{"formula": "SiH₃CH₃* → SiH₂CH₃* + H* on Si-terminated C54-TiSi₂(111) with preadsorbed C₆H₆ at 1.7 nm⁻²", "case": "surface cell area 1.82 nm²", "xc": "harmonic transition-state theory on rev-vdW-DF2", "remark": "this method missed its lab check on clean surfaces' barriers; any barrier to entering the layer is left out", "log10 of the reactive sticking probability at 300 °C, assuming no blocking by the layer": -0.6}
{"formula": "reaction Sc(Me-amd)Cp2* → Sc(Me-amd)(Cp)* + (Cp)* on Al/Sc-terminated Al3Sc(111) precovered with 6.9 H per nm²", "case": "2.03 nm² cell, Me-amd: N,N'-dimethylacetamidinate", "xc": "harmonic transition-state theory on RPBE//rev-vdW-DF2", "remark": "the search may have missed a lower arrangement of the layer; the barrier may be far too high, as the top wasn't joined to the reactant; any barrier to entering the layer is left out; no saddle, as the path falls straight to the products; may be too fast, as any rise to the separated fragments isn't counted", "log10 of the reactive sticking probability at 300 °C, assuming no blocking by the layer": -22.0}
{"formula": "the reaction HCOOH* → CHOH* + O* on Ru(0001) precovered with 2.9 CH2CHCH2 per nm²", "case": "1.02 nm² cell", "xc": "harmonic transition-state theory on RPBE//rev-vdW-DF2", "remark": "any barrier to entering the layer is left out", "log10 of the reactive sticking probability at 300 °C, assuming no blocking by the layer": -13.7}
{"formula": "reaction Ru(Me-amd)2(CO)2* → Ru(CH3NC(CH3)NCH2)(Me-amd)(CO)2* + H* on Al-terminated RuAl(100) precovered with 1.9 CH3CH(CH2)CH3 per nm²", "case": "1.61 nm² cell, Me-amd: N,N'-dimethylacetamidinate", "xc": "harmonic transition-state theory on RPBE//rev-vdW-DF2", "remark": "any barrier to entering the layer is left out; may be too fast, as any rise to the separated fragments isn't counted", "log10 of the reactive sticking probability at 300 °C, assuming no blocking by the layer": -22.8}
{"formula": "MoOCl₃* dissociation to MoOCl₂* + Cl* on O/Mo(110) with 10.7 O atoms/nm²", "case": "surface cell area 1.12 nm²", "xc": "harmonic transition-state theory on r2SCAN+rVV10//rev-vdW-DF2", "remark": "the same calculation in rev-vdW-DF2 missed its lab check on clean surfaces' barriers; the layer has a lower arrangement that the search missed; the layer rearranges into a higher form than its reference, and a lower one may exist; may be too fast, as any rise to the separated fragments isn't counted", "log10 of the reactive sticking probability at 300 °C, assuming no blocking by the layer": 0.0}
{"formula": "reaction Si2Cl6* → 2 SiCl3* on Co/Si-terminated CoSi(100) precovered with 20.5 Co per nm²", "case": "surface cell area 1.17 nm²", "xc": "harmonic transition-state theory on optB88-vdW//rev-vdW-DF2", "remark": "the same calculation in rev-vdW-DF2 missed its lab check on clean surfaces' barriers; the path may rise further; only an estimate, as no saddle converged; may be too fast, as any rise to the separated fragments isn't counted; further bonds break past the saddle", "log10 of the reactive sticking probability at 300 °C": 0.0}
{"formula": "splitting of surface-bound HCOOH into surface-bound COOH and H on the rhodium (211) surface already carrying 1.7 ethylcyclopentadienyl ligands per square nanometer", "case": "surface cell area 1.78 nm²", "xc": "harmonic transition-state theory on optB88-vdW//rev-vdW-DF2", "remark": "the same calculation in rev-vdW-DF2 missed its lab check on clean surfaces' barriers; any barrier to entering the layer is left out", "log10 of the reactive sticking probability at 300 °C, assuming no blocking by the layer": 0.0}
{"formula": "MoO₂Br₂* → MoOBr₂* + O* on the Si-terminated tetragonal MoSi₂(112) surface with 4.0 N(CH₃)₂/nm² preadsorbed", "case": "surface cell area 1.24 nm²", "xc": "harmonic transition-state theory on RPBE//rev-vdW-DF2", "remark": "the surface itself rearranges; any barrier to entering the layer is left out; may be too fast, as any rise to the separated fragments isn't counted", "log10 of the reactive sticking probability at 300 °C, assuming no blocking by the layer": -11.2}
{"formula": "CH₃OH* dissociation to CH₃O* + H* on F/Ir(211) with 12.8 F atoms/nm²", "case": "surface cell area 1.09 nm²", "xc": "harmonic transition-state theory on rev-vdW-DF2", "remark": "this method missed its lab check on clean surfaces' barriers; the barrier may be far too high, as the path may not begin at the reactant's lowest pose; any barrier to entering the layer is left out", "log10 of the reactive sticking probability at 300 °C, assuming no blocking by the layer": -5.1}
{"formula": "the reaction NiCl2* → NiCl* + Cl* on Si-terminated NiSi2(111) precovered with 7.8 H per nm²", "case": "1.15 nm² cell", "xc": "harmonic transition-state theory on rev-vdW-DF2", "remark": "this method missed its lab check on clean surfaces' barriers; the layer rearranges into a higher form than its reference, and a lower one may exist", "log10 of the reactive sticking probability at 300 °C, assuming no blocking by the layer": 0.0}
{"formula": "elementary step SiH₃OC(CH₃)(CHC(CH₃)(O))* → SiH₃* + acac* on Ni/Si-terminated NiSi(010), axis setting b < a < c", "case": "acac: acetylacetonate", "xc": "harmonic transition-state theory on RPBE//rev-vdW-DF2", "log10 of the reactive sticking probability at 300 °C": -2.6}
{"formula": "the reaction W(CH3)6* → W(CH3)5* + CH3* on Si-terminated tetragonal WSi2(112) precovered with 7.2 H per nm²", "case": "1.24 nm² cell", "xc": "harmonic transition-state theory on RPBE//rev-vdW-DF2", "remark": "any barrier to entering the layer is left out; may be too fast, as any rise to the separated fragments isn't counted", "log10 of the reactive sticking probability at 300 °C, assuming no blocking by the layer": -14.9}
{"formula": "reaction Rh(CH₂CHCH₂)(CO)₂* → Rh(CH₂CHCH₂)(CO)* + CO* on Si-terminated MnP-type RhSi(011) (b < a < c) with 12.6 Si per nm² preadsorbed", "case": "surface cell area 1.58 nm²", "xc": "harmonic transition-state theory on r2SCAN+rVV10//rev-vdW-DF2", "remark": "the same calculation in rev-vdW-DF2 missed its lab check on clean surfaces' barriers; the barrier may be too high, as the path starts above the reactants' lowest state; the search may have missed a lower arrangement of the layer; may be too fast, as any rise to the separated fragments isn't counted", "log10 of the reactive sticking probability at 300 °C": 0.0}
{"formula": "TaCl₅* dissociation into TaCl₄* and Cl* on Al-terminated Al₃Ta(110) with 17.2 preadsorbed H atoms per nm²", "case": "surface cell area 1.4 nm²", "xc": "harmonic transition-state theory on RPBE//rev-vdW-DF2", "remark": "the surface itself rearranges; the search may have missed a lower arrangement of the layer; may include a further rebuilding of the surface; any barrier to entering the layer is left out; may be too fast, as any rise to the separated fragments isn't counted", "log10 of the reactive sticking probability at 300 °C, assuming no blocking by the layer": -3.7}
{"formula": "reaction Si₃H₈* → SiH₃SiHSiH₃* + H* on Si-terminated IrSi(011) (axes b < a < c) precovered with 8.9 Cl per nm²", "case": "surface cell area 1.57 nm²", "xc": "harmonic transition-state theory on rev-vdW-DF2", "remark": "this method missed its lab check on clean surfaces' barriers; any barrier to entering the layer is left out", "log10 of the reactive sticking probability at 300 °C, assuming no blocking by the layer": -8.7}
{"formula": "the reaction Si2Cl6* → SiCl2SiCl3* + Cl* on Ni-terminated δ-Ni2Si(100) (axes b < a < c) precovered with 13.4 Si per nm²", "case": "1.05 nm² cell", "xc": "harmonic transition-state theory on RPBE//rev-vdW-DF2", "remark": "the saddle is mainly another motion than the bond's breaking; may be too fast, as any rise to the separated fragments isn't counted", "log10 of the reactive sticking probability at 300 °C": -16.6}
{"formula": "the reaction Pt(CH3)3(Cp)* → Pt(CH3)2(Cp)* + CH3* on Si-terminated PtSi(011) (axes b < a < c) precovered with 3.8 N(CH3)2 per nm²", "case": "1.58 nm² cell", "xc": "harmonic transition-state theory on RPBE//rev-vdW-DF2", "remark": "may be too fast, as any rise to the separated fragments isn't counted", "log10 of the reactive sticking probability at 300 °C, assuming no blocking by the layer": -22.9}
{"formula": "the reaction HI* → H* + I* on Si-terminated TaSi2(10-12) precovered with 6.5 I per nm²", "case": "1.53 nm² cell", "xc": "harmonic transition-state theory on optB88-vdW//rev-vdW-DF2", "remark": "the same calculation in rev-vdW-DF2 missed its lab check on clean surfaces' barriers; the barrier may be too high, as the path starts above the reactants' lowest state; the layer rearranges into a higher form than its reference, and a lower one may exist; the search may have missed a lower arrangement of the layer", "log10 of the reactive sticking probability at 300 °C, assuming no blocking by the layer": -9.3}
{"formula": "step Al(CH₃)₂Cl* → Al(CH₃)₂* + Cl* on Cl-precovered CoAl(110) (Al/Co termination, 6.6 Cl nm⁻²)", "case": "surface cell area 0.91 nm²", "xc": "harmonic transition-state theory on RPBE//rev-vdW-DF2", "remark": "the program warned about an electronic state; the layer rearranges into a higher form than its reference, and a lower one may exist; any barrier to entering the layer is left out; no saddle, and the path may rise further; may be too fast, as any rise to the separated fragments isn't counted", "log10 of the reactive sticking probability at 300 °C, assuming no blocking by the layer": -21.4}
{"formula": "the reaction SiH4* → SiH3* + H* on Si-terminated NbSi2(10-12) precovered with 9.1 Cl per nm²", "case": "1.53 nm² cell", "xc": "harmonic transition-state theory on optB88-vdW//rev-vdW-DF2", "remark": "the same calculation in rev-vdW-DF2 missed its lab check on clean surfaces' barriers; the layer has a lower arrangement that the search missed; the surface itself rearranges; the layer rearranges into a higher form than its reference, and a lower one may exist; the search may have missed a lower arrangement of the layer; may include a further rebuilding of the surface; the barrier may be far too high, as the top wasn't joined to the reactant; any barrier to entering the layer is left out; no saddle, as the path falls straight to the products", "log10 of the reactive sticking probability at 300 °C, assuming no blocking by the layer": -6.8}
{"formula": "the reaction Al(C2H5)3* → Al(C2H5)2* + C2H5* on Al-terminated θ-CuAl2(001) precovered with 1.1 hfac per nm²", "case": "1.83 nm² cell, hfac: hexafluoroacetylacetonate", "xc": "harmonic transition-state theory on RPBE//rev-vdW-DF2", "remark": "the surface itself rearranges; may be too fast, as any rise to the separated fragments isn't counted", "log10 of the reactive sticking probability at 300 °C, assuming no blocking by the layer": -11.8}
{"formula": "Al(N(CH₃)₂)3* → Al(N(CH₃)₂)2* + N(CH₃)₂* on Al/Ni-terminated NiAl(110) with 8.5 CO nm⁻² preadsorbed", "case": "surface cell area 1.64 nm²", "xc": "harmonic transition-state theory on optB88-vdW//rev-vdW-DF2", "remark": "the same calculation in rev-vdW-DF2 missed its lab check on clean surfaces' barriers; the surface itself rearranges; any barrier to entering the layer is left out; may be too fast, as any rise to the separated fragments isn't counted", "log10 of the reactive sticking probability at 300 °C, assuming no blocking by the layer": -5.9}
{"formula": "the reaction SiO* → O* + Si* on Si-terminated Mo3Si(110) precovered with 11.8 O per nm²", "case": "1.35 nm² cell", "xc": "harmonic transition-state theory on RPBE//rev-vdW-DF2", "remark": "the layer has a lower arrangement that the search missed; the barrier may be too high, as the path starts above the reactants' lowest state; the saddle has no imaginary mode on a rigid slab; the surface itself rearranges; the layer rearranges into a higher form than its reference, and a lower one may exist; any barrier to entering the layer is left out", "log10 of the reactive sticking probability at 300 °C, assuming no blocking by the layer": -2.7}
{"formula": "reaction AlH3(N(CH3)3)* → AlH3* + N(CH3)3* on Al-terminated Al3Ti(110) precovered with 3.6 N(CH3)2 per nm²", "case": "surface cell area 1.4 nm²", "xc": "harmonic transition-state theory on r2SCAN+rVV10//rev-vdW-DF2", "remark": "the same calculation in rev-vdW-DF2 missed its lab check on clean surfaces' barriers; getting through the layer probably has a higher barrier; no saddle, as the path falls straight to the products; may be too fast, as any rise to the separated fragments isn't counted", "log10 of the reactive sticking probability at 300 °C, assuming no blocking by the layer": 0.0}